First-principles data

We ran PET-OMat-S (machine-learned potential) on TlYbSe2 [P63/mmc] and found that its formation energy is -1.37 eV/atom.